First-principles data

[HSE06 on r²SCAN geometries] gallium(III) arsenide (F-43m), Fe_Ga substitutional defect in the Ga core of a pure-edge Lomer dislocation, Burgers vector 1/2⟨110⟩, line along ⟨110⟩, glide plane (001), core structure: 5/7 ring, one defect per 16.0 Å of line (remark: not checked against measurements; includes the potential of a charged line, which depends on the cell; the crystal between the cell's cores is strongly sheared): transition level above the bulk valence band (0/-1, at the core) = 0.41 eV
[DFT (r2SCAN)] silicon (Fd-3m), Pd_Si at the perfect screw dislocation, Burgers vector 1/2⟨110⟩, line along ⟨110⟩, core structure: glide set, reconstructed with a double period, one defect per 15.4 Å of line (remark: not checked against measurements): transition level above the bulk valence band (+1/0, in the bulk) = 0.24 eV, transition level above the bulk valence band (0/-1, in the bulk) = 0.66 eV
[DFT (r2SCAN)] carbon (Fd-3m), substitutional N on the C site at the Lomer dislocation core, Burgers vector 1/2⟨110⟩, line along ⟨110⟩, glide plane (001), core structure: 5/7 ring, one defect per 10.1 Å of line (remark: not checked against measurements; the crystal between the cell's cores is strongly sheared): transition level above the bulk valence band (+1/0, at the core) = 1.12 eV, transition level above the bulk valence band (0/-1, at the core) = 2.91 eV, transition level above the bulk valence band (+1/0, in the bulk) = 2.80 eV, transition level above the bulk valence band (0/-1, in the bulk) = 4.01 eV
[DFT (r2SCAN)] SiC (P63mc), Cl on C's site at the Si core of the Frank partial of vacancy type, 4H polytype, Burgers vector 1/4[0001], line along ⟨11-20⟩, fault plane (0001), lowest core structure found, one defect per 12.3 Å of line (remark: not checked against measurements): transition level above the bulk valence band (+3/+1, at the core) = 0.60 eV, transition level above the bulk valence band (+3/+2, in the bulk) = 1.36 eV, transition level above the bulk valence band (+2/+1, in the bulk) = 1.81 eV, transition level above the bulk valence band (+1/0, in the bulk) = 2.05 eV, transition level above the bulk valence band (0/-1, in the bulk) = 2.45 eV
[HSE06 on r²SCAN geometries] GaP (F-43m), Zn on Ga's site at the Ga core of the 30° Shockley partial, Burgers vector 1/6⟨112⟩, line along ⟨110⟩, glide plane (111), core structure: glide set, with its core atoms paired along the line, one defect per 15.4 Å of line (remark: not checked against measurements; includes the potential of a charged line, which depends on the cell): transition level above the bulk valence band (+1/-1, at the core) = 1.21 eV
[HSE06 on r²SCAN geometries] InP (F-43m), Sn on In's site at the P core of the 30° Shockley partial, Burgers vector 1/6⟨112⟩, line along ⟨110⟩, glide plane (111), core structure: glide set, with its core atoms paired along the line, one defect per 16.7 Å of line (remark: not checked against measurements; includes the potential of a charged line, which depends on the cell): transition level above the bulk valence band (+1/-1, at the core) = 1.04 eV